First-principles data

[r2SCAN] rhombohedral Pb4CdSe2Te3 [R3m, #160]: volume = 40.5 Å³ per atom
[HSE06] orthorhombic ordered SrCaSi0.5Ge0.5 [Imma, #74], (001) biaxial strain, ε = -1.5%: theoretical band gap = 0.75 eV
[r2SCAN] tetragonal AgAl2S4 [P-42m, #111], (001) biaxial strain, ε = +1.5%: volume = 22.4 Å³ per atom
[vdW-DF3-opt2] triclinic C8H12P4 [P-1, #2], under 3 GPa pressure: theoretical smallest direct gap = 1.837 eV
[HSE06] orthorhombic VZnHgGa [Pmmm, #47]: density of states within about 0.4 eV of the Fermi level = 0.256 states/eV per atom
[PET-OMAD-S (machine-learned potential)] In4Al2P3As3 [P3m1], on the lattice of In4Ga2P3As3: bulk modulus = 63 GPa
[GW (G0W0 from r²SCAN)] rhombohedral ordered CdS0.2Se0.2Te0.6 [R3m, #160]: theoretical band gap = 1.03 eV
[HSE06] tetragonal Fe5Ir4 [I4/mmm, #139], +1.2% [110]/[001] shear strain (remark: not the ground state): theoretical band gap = 0.00 eV
[r2SCAN] tetragonal ordered Sr0.5Ca0.5Co2C2 [I422, #97]: volume = 15.1 Å³ per atom
[GW (G0W0 from PBEsol)] BaTa2Se2S4 [Cm], at 0.5 GPa: theoretical smallest direct gap = 2.043 eV
[r²SCAN+rVV10] rhombohedral CrAs2Se6 [R3, #146] (remark: doubtful: the average over energy may be far from the value at the Fermi level itself, and can even change the other way): spin polarisation near the Fermi level = 69.74 %
[HSE06+D3] orthorhombic CTe2 [Pbcn, #60]: lattice constant a = 6.614 Å, lattice constant b = 8.608 Å, lattice constant c = 8.159 Å, density = 3.821 g/cm³, mean distance to the nearest neighbour = 1.896 Å, shortest distance from Te to its first shell of neighbours = 1.896 Å
[r2SCAN] orthorhombic Gd2B3C2 [Cmmm, #65], +0.75% [001] uniaxial strain: density of states within about 0.2 eV of the Fermi level = 0.258 states/eV per atom, spin polarisation near the Fermi level = 4.88 %, largest spin moment on one atom = 6.841 μB
[PBEsol] orthorhombic Cr4Cu2CN [Pmm2, #25], -0.75% [001] uniaxial strain: magnetic moment = 0.01 μB per atom
[GLLB-SC] hexagonal RbTe [P-62m, #189]: hole mass (harmonic mean over directions) = 1.630 m_e
[r2SCAN] orthorhombic Fe2PtPd3Ni2 [Pmmm, #47]: density of states within about 0.2 eV of the Fermi level = 0.650 states/eV per atom, spin polarisation near the Fermi level = -56.10 %, largest spin moment on one atom = 3.414 μB
[r²SCAN+rVV10] Ca4Zr3O10 [I4/mmm], at 2 GPa: electron effective mass = 0.54 electron masses
[LDA (VWN)] PuGe3 [Pm-3m] (remark: not the ground state): density of states within about 0.4 eV of the Fermi level = 1.399 states/eV per atom, largest spin moment on one atom = 4.636 μB
[r2SCAN] cubic SmIr3B [Pm-3m, #221], (001) biaxial strain, ε = -1.5%: mean in-plane stress, positive in tension = -7.840 GPa
[r2SCAN] Ti3VO8 [Immm], +0.75% biaxial strain in the (100) plane: longest distance from O to its first shell of neighbours = 1.982 Å, strain normal to the (100) plane = -0.547 %
[PBEsol] monoclinic ZrPt2S4Te2 [C2/m, #12]: formation energy = -0.58 eV per atom
[PBEsol] tetragonal Ce2AsCl2I [P4mm, #99]: magnetic moment = 0.30 μB per atom
[PBEsol] orthorhombic ordered Cd0.25Zn0.75S0.5Se0.5 [Pmm2, #25]: formation energy = -0.70 eV per atom
[LDA] SNAS (Sr3Al3Si2NbO14) (remark: doubtful): electron effective mass = 2.38 electron masses
[optB88-vdW] double perovskite Sr2AlNbO6: volume = 12.1 Å³ per atom
[PBEsol] rhombohedral InScZnO4 [R3m, #160], (0001) biaxial strain, ε = -1%: electron effective mass = 0.27 electron masses
[PBEsol] orthorhombic MnFe5PtCo [Amm2, #38], under 7.5 GPa pressure: magnetic moment = 2.16 μB per atom
[r2SCAN] trigonal Ca2ZnS3 [P-3m1, #164] (remark: without LO-TO splitting): highest zone-center phonon = 332 cm⁻¹
[LAK] Zr3IrCoNiAl3 [P-6], +3.6% biaxial strain in the (0001) plane: density of states within about 0.2 eV of the Fermi level = 0.425 states/eV per atom
[r2SCAN] tetragonal PbSn2ZnTe4 [P4mm, #99], under 8 GPa pressure: volume = 27.1 Å³ per atom
[SevenNet-l3i5 (machine-learned potential)] tetragonal KAgGaBO4 [I-4, #82]: formation energy = -1.59 eV per atom
[r2SCAN] trigonal AcMnTeO6 [P-31m, #162] (remark: not the ground state): largest spin moment on one atom = 2.929 μB, energy relative to the P312 order = 177.4 meV/atom